First-principles data

When C_O close to the interface of the a-SiO2/a-InGaZnO4 heterostructure, model no. 2 (a-InGaZnO4 side of interface 2, d = 3.4 Å) is calculated with HSE06 hybrid DFT (remark: one site in one model; the glass itself may hold the carrier; includes a wider rearrangement of the stack; an unsure charge correction; its depth differs with its charge; this method missed its lab check), the transition level above valence band of amorphous InGaZnO4 (+6/+4) is 2.23 eV.
When V_O with SH added, near the amorphous Al2O3/amorphous InGaZnO4 interface (a-InGaZnO4 side of interface 1, d = 0.2 Å) is calculated with HSE06 hybrid DFT (remark: one site in one model; a metastable level; the passivant doesn't stay bonded at the defect; an unsure charge correction; its depth differs with its charge; this method missed its lab check), the transition level above valence band of amorphous InGaZnO4 (+4/+3) is 1.24 eV.
When Fe substituting for Ga near the a-HfO2/a-InGaZnO4 interface (a-InGaZnO4 side of interface 1, d = 2.9 Å) is calculated with r2SCAN meta-GGA (remark: one site in one model), the transition level above valence band of amorphous InGaZnO4 (+1/0) is 1.04 eV.